With r²SCAN, we obtain for the (110) surface of MnFeAl (P4/nmm) an electron work function of 4.57 eV.
Calculations on triclinic Ba3La8AgF32 (P1) with PBE0 yield a calculated band-gap energy of 3.86 eV.